ordered InSe₀.₇₅S₀.₂₅ (#25) by LDA → theoretical largest spacing between adjacent energy levels near the Fermi level 0.244 eV, theoretical energy gap between occupied and unoccupied states 0.244 eV
ordered Ga₀.₂₅Al₀.₇₅P₀.₅As₀.₅ (#115), aluminum-site germanium (next to 4 As), 1 out of 12 by MN12-L → theoretical largest spacing between adjacent energy levels near the Fermi level 1.281 eV, theoretical energy gap between occupied and unoccupied states 0.000 eV
ordered Si₀.₅Ge₀.₅O₂ (#65), silicon-site antimony, 1 out of 4 by r2SCAN → theoretical largest spacing between adjacent energy levels near the Fermi level 2.196 eV, theoretical energy gap between occupied and unoccupied states 0.000 eV
GeS, sulfur-site nitrogen in a sheet, x_N = 6.25% by LDA (remark: doubtful: a missing or small moment may come from starting with too little spin, or none) → theoretical largest spacing between adjacent energy levels near the Fermi level 1.815 eV, theoretical energy gap between occupied and unoccupied states 0.000 eV
CsLiTlBi (#160), neutral vacant lithium site, 32-atom simulation cell by HSE06 → theoretical largest spacing between adjacent energy levels near the Fermi level 0.602 eV, theoretical energy gap between occupied and unoccupied states 0.000 eV
NaI3O8 (P-4) by HSE06 → theoretical largest spacing between adjacent energy levels near the Fermi level 4.846 eV, theoretical energy gap between occupied and unoccupied states 4.846 eV
Cs₂K₂ZnSb₂ (#166), antimony-site arsenic, 1 out of 8 by PBEsol+U → theoretical largest spacing between adjacent energy levels near the Fermi level 0.867 eV, theoretical energy gap between occupied and unoccupied states 0.867 eV
BaMgSiS₄ (#11), barium-site cesium, 1 out of 4 by AM05 → theoretical largest spacing between adjacent energy levels near the Fermi level 2.465 eV, theoretical energy gap between occupied and unoccupied states 0.000 eV